DFT results

Q: What does HSE give for Be2W2TiC4 [R-3m, rhombohedral] (spin-unpolarized)?
A: The theoretical density is 10.03 g cm⁻³.

Q: What does r²SCAN+rVV10 give for InZnON [Pca21, orthorhombic]?
A: The theoretical density is 6.44 g cm⁻³, the decomposition energy ΔE_d (compound minus competing phases) is 33 meV per atom and the E_coh is 3.87 eV atom⁻¹.

Q: What does r²SCAN give for CsCl-type AgLi?
A: The theoretical density is 6.12 g cm⁻³, the decomposition energy ΔE_d (compound minus competing phases) is 8 meV per atom, the E_coh is 2.38 eV atom⁻¹ and the DOS(E_F) is 0.28 per eV per atom.
As measured, it has a density of 5.99 g/cm³ (CsCl type).

Task: estimate the r²SCAN result for Al3Ni4Ge [Im-3m, cubic].
Answer: theoretical density 6.84 g cm⁻³, decomposition energy ΔE_d (compound minus competing phases) 52 meV per atom, E_coh 4.68 eV atom⁻¹ and DOS(E_F) 0.33 per eV per atom

Task: estimate the r²SCAN+D4 result for TeSe4 [Cc, monoclinic].
Answer: theoretical density 4.48 g cm⁻³ and decomposition energy ΔE_d (compound minus competing phases) 110 meV per atom

Task: estimate the GGA-PBEsol result for Tc4Mo3Ge [Im-3m, cubic].
Answer: theoretical density 10.79 g cm⁻³, decomposition energy ΔE_d (compound minus competing phases) 112 meV per atom and DOS(E_F) 0.79 per eV per atom

Q: What does r²SCAN+rVV10 give for Re5NbTe8 [P1, triclinic]?
A: The theoretical density is 9.56 g cm⁻³, the decomposition energy ΔE_d (compound minus competing phases) is 7 meV per atom and the E_coh is 4.89 eV atom⁻¹.

Task: estimate the r²SCAN result for Nb3W [Cmme].
Answer: theoretical density 11.03 g cm⁻³, decomposition energy ΔE_d (compound minus competing phases) 18 meV per atom, E_coh 6.83 eV atom⁻¹ and DOS(E_F) 1.10 per eV per atom

Task: estimate the rev-vdW-DF2 result for tetraphosphorus triselenide [R3m, rhombohedral].
Answer: theoretical density 3.33 g cm⁻³

Task: estimate the r²SCAN+U result for gallium vanadate [C2/m, monoclinic].
Answer: theoretical density 4.52 g cm⁻³ and decomposition energy ΔE_d (compound minus competing phases) 22 meV per atom

Q: What does r²SCAN+U give for NbFePbBaO6 [Aem2, orthorhombic]?
A: The theoretical density is 7.38 g cm⁻³ and the decomposition energy ΔE_d (compound minus competing phases) is 20 meV per atom.

Task: estimate the r²SCAN result for Mn6Cu2LiTe9 [Pmmn, orthorhombic].
Answer: theoretical density 5.22 g cm⁻³, decomposition energy ΔE_d (compound minus competing phases) 65 meV per atom, E_coh 3.19 eV atom⁻¹ and DOS(E_F) 0.35 per eV per atom

Task: estimate the r²SCAN result for Sc5As3Te2 [R-3m, rhombohedral].
Answer: theoretical density 5.24 g cm⁻³, decomposition energy ΔE_d (compound minus competing phases) -1 meV per atom, E_coh 4.89 eV atom⁻¹ and DOS(E_F) 0.38 per eV per atom

Q: What does r²SCAN give for GeRuO4 [Cmmm]?
A: The theoretical density is 6.57 g cm⁻³, the decomposition energy ΔE_d (compound minus competing phases) is 61 meV per atom and the E_coh is 5.03 eV atom⁻¹.

Q: What does r²SCAN give for Sn2GeRuS4 [P1, triclinic]?
A: The theoretical density is 5.05 g cm⁻³, the decomposition energy ΔE_d (compound minus competing phases) is 113 meV per atom and the E_coh is 3.96 eV atom⁻¹.

Task: estimate the r²SCAN result for AlRuFeV [F-43m, cubic].
Answer: theoretical density 7.89 g cm⁻³, decomposition energy ΔE_d (compound minus competing phases) 30 meV per atom and E_coh 5.28 eV atom⁻¹

Task: estimate the r²SCAN result for NbZrN2 [R-3m, rhombohedral].
Answer: theoretical density 7.75 g cm⁻³, decomposition energy ΔE_d (compound minus competing phases) 109 meV per atom, E_coh 6.96 eV atom⁻¹ and DOS(E_F) 0.35 per eV per atom

Q: What does r²SCAN give for RhPTe [P213, cubic]?
A: The theoretical density is 7.79 g cm⁻³, the decomposition energy ΔE_d (compound minus competing phases) is 27 meV per atom and the E_coh is 4.28 eV atom⁻¹.

Task: estimate the r²SCAN+rVV10 result for Ca2PbS3 [P-3m1].
Answer: theoretical density 4.41 g cm⁻³, decomposition energy ΔE_d (compound minus competing phases) 17 meV per atom and E_coh 4.66 eV atom⁻¹

Q: What does r²SCAN+rVV10 give for MoWSeS3 [P3m1, trigonal]?
A: The theoretical density is 6.73 g cm⁻³, the decomposition energy ΔE_d (compound minus competing phases) is 26 meV per atom and the E_coh is 5.26 eV atom⁻¹.

Q: What does r²SCAN+rVV10 give for Sc3SiB5 [R32]?
A: The theoretical density is 3.63 g cm⁻³, the decomposition energy ΔE_d (compound minus competing phases) is 38 meV per atom, the E_coh is 6.26 eV atom⁻¹ and the DOS(E_F) is 0.27 per eV per atom.

Task: estimate the r²SCAN result for Hf8C2O [C2/m, monoclinic].
Answer: theoretical density 12.81 g cm⁻³, decomposition energy ΔE_d (compound minus competing phases) 84 meV per atom, E_coh 7.15 eV atom⁻¹ and DOS(E_F) 0.37 per eV per atom

Task: estimate the r²SCAN+U result for tungsten(VI) oxide [I41md, tetragonal].
Answer: theoretical density 5.62 g cm⁻³ and decomposition energy ΔE_d (compound minus competing phases) 35 meV per atom
When WO3 (P21/c) is measured, the density is 7.16 g/cm³ (crystalline, approximate).

Task: estimate the r²SCAN result for LuNa7SeS [P3m1, trigonal].
Answer: theoretical density 2.23 g cm⁻³, decomposition energy ΔE_d (compound minus competing phases) 49 meV per atom, E_coh 2.49 eV atom⁻¹ and DOS(E_F) 0.32 per eV per atom